Calculated properties

aqueous-phase rupture of the Ge–Si linkage in GeH(OH)2-SiH3, a cluster mimicking SiGe, by HF2⁻ in the presence of NH4⁺, reactants plus 3 explicit H2O, preformed etchant complex conc. 1 M, associative mechanism, alt. to lowest path found; PBE0-D3(BJ)/SMD//B3LYP-D4 (remark: this method missed its lab check; rough, as a constrained structure stands in for a saddle; ωB97M-V's barriers for Ge and SiGe are far above those from measured etch rates); Gibbs free energy barrier at 25 °C (largest rise from the reactants or any preceding minimum) 151.2 kJ/mol
Si-O bond breaking by H2O in the water-solvated Si(OH)F2-OSiH3 cluster model of SiO2, 1 further explicit water, in pure water, an alternative to the lowest path found, associative path; ωB97M-V/C-PCM//B3LYP-D4 (remark: this method missed its lab check); Gibbs free energy barrier at 25 °C (largest rise from the reactants or any preceding minimum) 73.5 kJ/mol
silicon cluster Si(SiH3)(OH)2-H: Si-H cleavage by aqueous OH⁻ with N(CH3)4⁺, 3 extra explicit H2O, [preassociated etchant] = 1 M, associative mechanism; ωB97M-V/SMD//B3LYP-D4 (remark: this method missed its lab check); Gibbs free energy barrier at 25 °C (largest rise from the reactants or any preceding minimum) 42.1 kJ/mol; log10 of the reaction rate per bond in 1/s from the Eyring equation at 25 °C with the preassociated etchant complex at 1 M 5.4
hydrolytic cleavage of the germanium–silicon bond of the SiGe model compound GeH3-SiH3 by H3O⁺ in aqueous acid, 3 additional explicit water molecules, 1 M etchant, direct pathway without adduct formation; PBE0-D3(BJ)/SMD//B3LYP-D4 (remark: this method missed its lab check; ωB97M-V's barriers for Ge and SiGe are far above those from measured etch rates); Gibbs free energy barrier at 25 °C (largest rise from the reactants or any preceding minimum) 195.3 kJ/mol; per-bond log10 TST rate (rate in s⁻¹) for 1 M etchant at T = 25 °C -21.4
Si-O bond breaking by H2O in the water-solvated SiF3-OSiH3 cluster model of SiO2, extra explicit H2O: 4, medium: pure water, path: associative, not the lowest found; ωB97M-V/SMD//B3LYP-D4 (remark: this method missed its lab check); Gibbs free energy barrier at 25 °C (largest rise from the reactants or any preceding minimum) 33.4 kJ/mol
Si-N bond breaking by aqueous N(CH3)4⁺/OH⁻ etchant in the Si nitride model cluster Si(OH)2F-NHSiH3, 3 extra explicit H2O, [preassociated etchant] = 1 M, associative mechanism; ωB97M-V/C-PCM//B3LYP-D4 (remark: this method missed its lab check; ωB97M-V's Si-N barriers are far below those from measured etch rates); Gibbs free energy barrier at 25 °C (largest rise from the reactants or any preceding minimum) 46.5 kJ/mol; log10 of the reaction rate per bond in 1/s from the Eyring equation at 25 °C with the preassociated etchant complex at 1 M 4.6
aqueous cleavage of the Si-O bond of Si-OH at a corner of the cube Si8O12, whose other corners bear H (a cluster model of SiO2) by HF, associative pathway, 3 additional explicit waters, etchant concentration 1 mol/L; LC-ωPBE-D3(BJ)/SMD//B3LYP-D4 (remark: this method missed its lab check); Gibbs free energy barrier at 25 °C (largest rise from the reactants or any preceding minimum) 62.9 kJ/mol; per-bond log10 TST rate (rate in s⁻¹) for 1 M etchant at T = 25 °C 1.8
cleavage by aqueous HF of the P–O bond in the PSG cluster model PO(OH)2-OPO(OH)2, 3 added explicit waters, c(etchant) = 1 mol/L, associative path instead of the lowest path located; ωB97M-V/SMD//B3LYP-D4 (remark: this method missed its lab check; rough, as a constrained structure stands in for a saddle); Gibbs free energy barrier at 25 °C (largest rise from the reactants or any preceding minimum) 88.9 kJ/mol
aqueous reaction in which HF breaks the Ge-Ge bond of the Ge model cluster Ge(OH)2F-GeH3, 3 added explicit waters, c(etchant) = 1 mol/L, associative path instead of the lowest path located; ωB97M-V/SMD//B3LYP-D4 (remark: this method missed its lab check; the vibrations don't confirm a saddle; ωB97M-V's barriers for Ge and SiGe are far above those from measured etch rates); Gibbs free energy barrier at 25 °C (largest rise from the reactants or any preceding minimum) 176.5 kJ/mol
the aqueous oxidation of the Si-Si bond of Si(OH)3-Si(OH)3 (a cluster model of silicon) by HO2⁻, 3 further explicit waters, etchant at 1 mol/L, multistep oxidation; LC-ωPBE-D3(BJ)/SMD//B3LYP-D4 (remark: this method missed its lab check); Gibbs free energy barrier at 25 °C (largest rise from the reactants or any preceding minimum) 43.7 kJ/mol; per-bond log10 TST rate (rate in s⁻¹) for 1 M etchant at T = 25 °C 5.1
aqueous cleavage of the Si-H bond of Si-H at a corner of a ten-atom cage cut from silicon and capped with H, as on a (111) face (a cluster model of silicon) by NH2O⁻, associative pathway, 3 additional explicit waters, etchant concentration 1 mol/L; ωB97M-V/C-PCM//B3LYP-D4 (remark: this method missed its lab check); Gibbs free energy barrier at 25 °C (largest rise from the reactants or any preceding minimum) 96.8 kJ/mol; per-bond log10 TST rate (rate in s⁻¹) for 1 M etchant at T = 25 °C -4.2
the aqueous cleavage of the Ge-O bond of Ge(SiH3)3-OH (a cluster model of SiGe) by F⁻, 3 further explicit waters, etchant at 1 mol/L, an alternative to the lowest path found, associative path; r2SCAN-D4/SMD//B3LYP-D4 (remark: this method missed its lab check; rough, as a constrained structure stands in for a saddle); Gibbs free energy barrier at 25 °C (largest rise from the reactants or any preceding minimum) 74.7 kJ/mol
attack by H2O2, with retention of its O–O bond, that ruptures the Sn–O bond of a Sn(OH)F2-OSn(OH)3 cluster representing SnO2 in aqueous medium, 3 additional explicit water molecules, 1 M etchant, pathway in which the metal first binds the incoming group; PBE0-D3(BJ)/SMD//B3LYP-D4 (remark: this method missed its lab check; rough, as its top isn't a saddle; the metal has fewer neighbors than in many solids, so may react far more easily than its film; the metal may hold too few waters; ωB97M-V's barriers on metals are below measured ones; forms with a further bridge, which can be much lower, were left out); activation free energy at 25 °C (largest rise from the reactants or any earlier minimum, on or off the pathway) 55.5 kJ/mol; per-bond log10 TST rate (rate in s⁻¹) for 1 M etchant at T = 25 °C 3.1
the aqueous cleavage of the Ge-N bond of GeF3-NH2 (a cluster model of the oxidised surface of a nitride of Ge) by H3PO4, 3 further explicit waters, etchant at 1 mol/L, associative path; PBE0-D3(BJ)/SMD//B3LYP-D4 (remark: this method missed its lab check); Gibbs free energy barrier at 25 °C (largest rise from the reactants or any preceding minimum) 89.4 kJ/mol; per-bond log10 TST rate (rate in s⁻¹) for 1 M etchant at T = 25 °C -2.9
HF attack with H3O⁺ on the Ge-Ge bond of Ge(GeH3)2(OH)-GeH3 in aqueous solution (germanium cluster model), direct mechanism without adduct formation, not the lowest-energy route found, 3 extra explicit waters, 1 mol L⁻¹ pre-associated etchant; LC-ωPBE-D3(BJ)/SMD//B3LYP-D4 (remark: this method missed its lab check; ωB97M-V's barriers for Ge and SiGe are far above those from measured etch rates); Gibbs free energy barrier at 25 °C (largest rise from the reactants or any preceding minimum) 170.7 kJ/mol
the aqueous oxidation of the Ge-Ge bond of Ge(GeH3)2(OH)-GeH3 (a cluster model of germanium) by H2O2 with F⁻, 3 further explicit waters, etchant at 1 mol/L, its parts already together, multistep oxidation; PBE0-D3(BJ)/SMD//B3LYP-D4 (remark: this method missed its lab check; ωB97M-V's barriers for Ge and SiGe are far above those from measured etch rates); Gibbs free energy barrier at 25 °C (largest rise from the reactants or any preceding minimum) 113.3 kJ/mol; log10 of the reaction rate per bond in 1/s from the Eyring equation at 25 °C with the preassociated etchant complex at 1 M -7.0
aqueous oxidation of the Si-H bond of Si(OH)-H on an edge of a ten-atom cage cut from silicon and capped with H, as on a (100) face (a cluster model of silicon) by H2O2 with F⁻, stepwise oxidation mechanism, with 3 additional explicit waters, etchant as a preformed complex at 1 M; r2SCAN-D4/SMD//B3LYP-D4 (remark: this method missed its lab check); Gibbs free energy barrier at 25 °C (largest rise from the reactants or any preceding minimum) 46.1 kJ/mol; log10 of the reaction rate per bond in 1/s from the Eyring equation at 25 °C with the preassociated etchant complex at 1 M 4.7
the aqueous cleavage of the Al-As bond of Al(OH)2(H2O)-AsH2 (a cluster model of AlAs) by HF, 3 further explicit waters, etchant at 1 mol/L, a path on which the metal first binds the new group; LC-ωPBE-D3(BJ)/SMD//B3LYP-D4 (remark: this method missed its lab check; the metal has fewer neighbors than in many solids, so may react far more easily than its film; the metal may hold too few waters; ωB97M-V's barriers on metals are below measured ones); Gibbs free energy barrier at 25 °C (largest rise from the reactants or any preceding minimum) 44.4 kJ/mol; per-bond log10 TST rate (rate in s⁻¹) for 1 M etchant at T = 25 °C 5.0
oxidation of the Si-Si bond in the silicon cluster model Si(SiH3)F2-SiH3 by H2O2 in aqueous solution, stepwise oxidative pathway, 1 M etchant, 6 added explicit waters; LC-ωPBE-D3(BJ)/SMD//B3LYP-D4 (remark: this method missed its lab check); Gibbs free energy barrier at 25 °C (largest rise from the reactants or any preceding minimum) 85.0 kJ/mol; per-bond log10 TST rate (rate in s⁻¹) for 1 M etchant at T = 25 °C -2.1
the aqueous cleavage of the Ge-O bond of Ge(OH)3-OGe(OH)3 (a cluster model of GeO2) by F⁻, 4 further explicit waters, etchant at 1 mol/L, an alternative to the lowest path found, associative path; PBE0-D3(BJ)/SMD//B3LYP-D4 (remark: this method missed its lab check); Gibbs free energy barrier at 25 °C (largest rise from the reactants or any preceding minimum) 61.9 kJ/mol
Ge-Si bond breaking by H2O in the water-solvated GeH2F-SiH3 cluster model of SiGe, extra explicit H2O: 3, medium: pure water, path: associative, not the lowest found; ωB97M-V/SMD//B3LYP-D4 (remark: this method missed its lab check; rough, as a constrained structure stands in for a saddle; ωB97M-V's barriers for Ge and SiGe are far above those from measured etch rates); Gibbs free energy barrier at 25 °C (largest rise from the reactants or any preceding minimum) 168.4 kJ/mol
the aqueous cleavage of the Si-Cl bond of Si(SiH3)3-Cl (a cluster model of silicon after a halogen's etch) by OH⁻, 4 further explicit waters, etchant at 1 mol/L, an alternative to the lowest path found, direct path with no adduct; PBE0-D3(BJ)/SMD//B3LYP-D4 (remark: this method missed its lab check; rough, as a constrained structure stands in for a saddle); Gibbs free energy barrier at 25 °C (largest rise from the reactants or any preceding minimum) 37.5 kJ/mol
OH⁻-mediated Si–Ge bond scission in the SiGe model cluster Si(GeH3)(SiH3)(OH)-GeH3 in water, associative pathway, 3 additional explicit waters, etchant concentration 1 mol/L; PBE0-D3(BJ)/SMD//B3LYP-D4 (remark: this method missed its lab check; ωB97M-V's barriers for Ge and SiGe are far above those from measured etch rates); Gibbs free energy barrier at 25 °C (largest rise from the reactants or any preceding minimum) 65.5 kJ/mol; per-bond log10 TST rate (rate in s⁻¹) for 1 M etchant at T = 25 °C 1.3
aqueous cleavage of the Ge-O bond of Ge(OH)F2-OSiH3 (a cluster model of SiGe's oxide) by H2O2 with its O-O bond intact, associative pathway, 3 additional explicit waters, etchant concentration 1 mol/L; r2SCAN-D4/SMD//B3LYP-D4 (remark: this method missed its lab check; another of the molecules may react from a side branch more easily); activation free energy at 25 °C (largest rise from the reactants or any earlier minimum, on or off the pathway) 29.6 kJ/mol; per-bond log10 TST rate (rate in s⁻¹) for 1 M etchant at T = 25 °C 7.6
HF2⁻-mediated Si–O bond scission in the SiO2 model cluster Si(OH)2F-OSi(OH)3 in water, microsolvated with 1 extra H2O, 1 mol·L⁻¹ etchant, associative (via adduct); DLPNO-CCSD(T)/CBS//B3LYP-D4 plus ωB97M-V/SMD solvation (remark: this method missed its lab check; with so few waters the barrier may be far off); Gibbs free energy barrier at 25 °C (largest rise from the reactants or any preceding minimum) 38.6 kJ/mol; per-bond log10 TST rate (rate in s⁻¹) for 1 M etchant at T = 25 °C 6.0
the aqueous cleavage of the Si-N bond of Si(NH2)2(OH)-NHSiH3 (a cluster model of silicon nitride) by H3PO4, 1 further explicit water, etchant at 1 mol/L, an alternative to the lowest path found, associative path; LC-ωPBE-D3(BJ)/SMD//B3LYP-D4 (remark: this method missed its lab check; the vibrations don't confirm a saddle; ωB97M-V's Si-N barriers are far below those from measured etch rates); Gibbs free energy barrier at 25 °C (largest rise from the reactants or any preceding minimum) 33.1 kJ/mol
the aqueous cleavage of the Y-O bond of Y(OH)F(H2O)-OY(OH)2(H2O) (a cluster model of Y2O3) by H3PO4, 3 further explicit waters, etchant at 1 mol/L, a path on which the metal first binds the new group; PBE0-D3(BJ)/SMD//B3LYP-D4 (remark: this method missed its lab check; the vibrations don't confirm a saddle; the metal has fewer neighbors than in many solids, so may react far more easily than its film; the metal may hold too few waters; ωB97M-V's barriers on metals are below measured ones; forms with a further bridge, which can be much lower, were left out); Gibbs free energy barrier at 25 °C (largest rise from the reactants or any preceding minimum) 39.6 kJ/mol; per-bond log10 TST rate (rate in s⁻¹) for 1 M etchant at T = 25 °C 5.9
aqueous-phase OH⁻ attack cleaving the Mo–N linkage of the MoO2(OH)-NHMoO2OH cluster representing an oxidized molybdenum nitride surface, hydrolytic pathway, 1 M etchant, 3 added explicit waters; LC-ωPBE-D3(BJ)/SMD//B3LYP-D4 (remark: this method missed its lab check; the metal has fewer neighbors than in many solids, so may react far more easily than its film; the metal may hold too few waters; ωB97M-V's barriers on metals are below measured ones; forms with a further bridge, which can be much lower, were left out); Gibbs free energy barrier at 25 °C (largest rise from the reactants or any preceding minimum) 4.6 kJ/mol; per-bond log10 TST rate (rate in s⁻¹) for 1 M etchant at T = 25 °C 12.0
Si-O bond breaking by H2O in the water-solvated Si(OSiH3)(OH)2-OH cluster model of SiO2, in neat water with 3 additional explicit waters, associative route; LC-ωPBE-D3(BJ)/SMD//B3LYP-D4 (remark: this method missed its lab check); Gibbs free energy barrier at 25 °C (largest rise from the reactants or any preceding minimum) 83.9 kJ/mol; log10 of the Eyring rate constant per bond (s⁻¹) in pure water at 25 °C -1.9
the aqueous cleavage of the Si-F bond of Si(SiH3)3-F (a cluster model of silicon after a halogen's etch) by acid hydrolysis with H3O⁺, 6 further explicit waters, etchant at 1 mol/L, an alternative to the lowest path found, associative path; r2SCAN-D4/SMD//B3LYP-D4 (remark: this method missed its lab check; rough, as a constrained structure stands in for a saddle; probably too high, as the hydronium must stay beside the bond); Gibbs free energy barrier at 25 °C (largest rise from the reactants or any preceding minimum) 66.9 kJ/mol
hydrolytic cleavage of the silicon–oxygen bond of the SiO2 model compound Si(OH)F2-OSiH3 by H3O⁺ in aqueous acid, 1 M etchant, no further explicit water, associative path; DLPNO-CCSD(T)/CBS//B3LYP-D4 plus ωB97M-V/SMD solvation (remark: this method missed its lab check; with so few waters the barrier may be far off); Gibbs free energy barrier at 25 °C (largest rise from the reactants or any preceding minimum) 99.2 kJ/mol; per-bond log10 TST rate (rate in s⁻¹) for 1 M etchant at T = 25 °C -4.6
aqueous Si-Ge scission with HF as the etching species (Si(GeH3)(SiH3)(OH)-GeH3 cluster for SiGe), 3 added explicit waters, c(etchant) = 1 mol/L, associative path instead of the lowest path located; LC-ωPBE-D3(BJ)/SMD//B3LYP-D4 (remark: this method missed its lab check; rough, as a constrained structure stands in for a saddle; ωB97M-V's barriers for Ge and SiGe are far above those from measured etch rates); Gibbs free energy barrier at 25 °C (largest rise from the reactants or any preceding minimum) 93.3 kJ/mol